First-principles data

Al4 Fe5 Mn1 (space group #123) | DFT (PBEsol) (remark: doubtful) | calculated density: 6.518 g/cm³ | mean nearest-neighbour distance: 2.428 Å | a-axis length: 2.815 Å | c lattice constant: 14.21 Å | ⟨dNN⟩ (Mn site, 8-fold coordination): 2.391 Å
In7 N1 Sb6 (space group #160) | r2SCAN meta-GGA | calculated density: 5.672 g/cm³ | mean nearest-neighbour distance: 2.692 Å | a-axis length: 4.505 Å | c lattice constant: 77.37 Å | ⟨dNN⟩ (Sb site, 4-fold coordination): 2.808 Å
Gd3Pt2AuIn3 (space group P-62m) | DFT (PBEsol) | calculated density: 11.88 g/cm³ | mean nearest-neighbour distance: 2.887 Å | a-axis length: 7.710 Å | c lattice constant: 3.811 Å | ⟨dNN⟩ (Gd site, 11-fold coordination): 3.176 Å
half-Heusler YNiBi, -2% (001) biaxial strain | r2SCAN meta-GGA | calculated density: 9.098 g/cm³ | mean nearest-neighbour distance: 2.765 Å | shortest Bi–X distance (X in the first shell): 2.765 Å | longest Bi–neighbour distance in the first coordination sphere: 2.765 Å | relative change in the (001) interplanar spacing: 0.986 %
IrPtNiSi3 (space group Pmm2) | DFT (PBEsol) | calculated density: 10.49 g/cm³ | mean nearest-neighbour distance: 2.370 Å | a-axis length: 3.075 Å | b-axis lattice constant: 4.062 Å | c lattice constant: 6.718 Å | ⟨dNN⟩ (Ir site, 8-fold coordination): 2.571 Å
La4ZnAg2Ga (space group R3m), R3m order with 25% unlike pairs | r2SCAN meta-GGA | calculated density: 6.907 g/cm³ | mean nearest-neighbour distance: 3.242 Å | a-axis length: 5.353 Å | c lattice constant: 52.69 Å
Al6 Cu1 Pt3 Ti2 (space group #65) | r2SCAN meta-GGA | calculated density: 8.579 g/cm³ | mean nearest-neighbour distance: 2.701 Å | a-axis length: 5.610 Å | b-axis lattice constant: 16.82 Å | c lattice constant: 3.720 Å | ⟨dNN⟩ (Ti site, 14-fold coordination): 2.893 Å
Hf2 Nb2 Si3 (space group #12) | r2SCAN meta-GGA | calculated density: 8.435 g/cm³ | mean nearest-neighbour distance: 2.492 Å | a-axis length: 13.20 Å | b-axis lattice constant: 3.676 Å | c lattice constant: 5.189 Å | conventional unit cell angle β: 101.2 °
VCo2 (space group Immm) | DFT (PBEsol) | calculated density: 8.583 g/cm³ | mean nearest-neighbour distance: 2.465 Å | a-axis length: 2.495 Å | b-axis lattice constant: 3.466 Å | c lattice constant: 7.554 Å | ⟨dNN⟩ (Co site, 12-fold coordination): 2.486 Å
Au3 Mo1 Te4 (space group #215) | DFT (PBEsol) | calculated density: 8.835 g/cm³ | mean nearest-neighbour distance: 2.673 Å | a-axis length: 6.082 Å | ⟨dNN⟩ (Au site, 4-fold coordination): 2.666 Å
Co7 Sn1 (space group #225) | r2SCAN meta-GGA | calculated density: 9.130 g/cm³ | mean nearest-neighbour distance: 2.575 Å | a-axis length: 7.284 Å | ⟨dNN⟩ (Sn site, 12-fold coordination): 2.575 Å
Cu5 W1 (space group #38) | r2SCAN meta-GGA | calculated density: 11.19 g/cm³ | mean nearest-neighbour distance: 2.518 Å | a-axis length: 4.249 Å | b-axis lattice constant: 2.518 Å | c lattice constant: 13.91 Å | ⟨dNN⟩ (Cu site, 12-fold coordination): 2.594 Å
LiCd2GaTe4 (space group I-42m) | DFT (PBEsol) | calculated density: 5.296 g/cm³ | mean nearest-neighbour distance: 2.687 Å | a-axis length: 6.417 Å | c lattice constant: 12.36 Å | ⟨dNN⟩ (Ga site, 4-fold coordination): 2.628 Å
Ca1 Cu2 Se3 Si1 Te1 (space group #38), Cm ordered phase, 41% dissimilar pairs | DFT (PBEsol) | calculated density: 4.899 g/cm³ | mean nearest-neighbour distance: 2.405 Å | a-axis length: 8.410 Å | b-axis lattice constant: 8.905 Å | c lattice constant: 10.13 Å
ordered Hf0.5Zr0.5VN2 (space group #156) | rev-vdW-DF2 | calculated density: 7.015 g/cm³ | mean nearest-neighbour distance: 2.030 Å | a-axis length: 3.126 Å | c lattice constant: 11.96 Å | ⟨dNN⟩ (V site, 3-fold coordination): 1.926 Å
Ca2 Ge3 La1 Pd1 Pt2 (space group #38) | DFT (PBEsol) | calculated density: 8.738 g/cm³ | mean nearest-neighbour distance: 2.749 Å | a-axis length: 4.064 Å | b-axis lattice constant: 12.30 Å | c lattice constant: 7.100 Å
B1 P1 Zr2 (space group #63) | r2SCAN meta-GGA | calculated density: 5.636 g/cm³ | mean nearest-neighbour distance: 2.380 Å | a-axis length: 3.720 Å | b-axis lattice constant: 20.70 Å | c lattice constant: 3.432 Å | ⟨dNN⟩ (P site, 6-fold coordination): 2.542 Å
Fe5 Pb1 (space group #164) | r2SCAN meta-GGA | calculated density: 9.705 g/cm³ | mean nearest-neighbour distance: 2.467 Å | a-axis length: 4.210 Å | c lattice constant: 5.422 Å | ⟨dNN⟩ (Pb site, 8-fold coordination): 2.716 Å
Sc3AlIn2F14 (space group Imm2) | r2SCAN meta-GGA | calculated density: 4.006 g/cm³ | mean nearest-neighbour distance: 2.059 Å | a-axis length: 6.434 Å | b-axis lattice constant: 7.950 Å | c lattice constant: 10.66 Å | ⟨dNN⟩ (Al site, 7-fold coordination): 1.937 Å
As1 Bi1 Ga2 Sn4 (space group #39) | DFT (PBEsol) | calculated density: 5.986 g/cm³ | mean nearest-neighbour distance: 2.682 Å | a-axis length: 8.912 Å | b-axis lattice constant: 8.877 Å | c lattice constant: 12.60 Å
TiMoMgC (space group P63mc) | r2SCAN meta-GGA | calculated density: 5.078 g/cm³ | mean nearest-neighbour distance: 2.322 Å | a-axis length: 3.046 Å | c lattice constant: 14.66 Å | ⟨dNN⟩ (Mg site, 12-fold coordination): 3.057 Å
fluorite AmO2, +1.5% (001) biaxial strain | DFT (PBEsol) | calculated density: 11.84 g/cm³ | mean nearest-neighbour distance: 2.323 Å | shortest O–X distance (X in the first shell): 2.323 Å | longest O–neighbour distance in the first coordination sphere: 2.323 Å | relative change in the (001) interplanar spacing: -0.984 % [lab value: unstrained AmO2 (Fm-3m): density = 11751 kg/m³, or 11.751 g/cm³ (298 K)]
Ru2RhNi2Pt5 (space group R-3m) | r2SCAN meta-GGA | calculated density: 16.36 g/cm³ | mean nearest-neighbour distance: 2.519 Å | a-axis length: 4.308 Å | c lattice constant: 26.48 Å | mean first-shell distance ⟨R⟩ for the Pt site: 2.809 Å
Ge2 Lu1 Mn1 Ru1 (space group #119) | DFT (PBEsol) | calculated density: 9.628 g/cm³ | mean nearest-neighbour distance: 2.546 Å | a-axis length: 3.961 Å | c lattice constant: 10.47 Å | ⟨dNN⟩ (Lu site, 16-fold coordination): 3.171 Å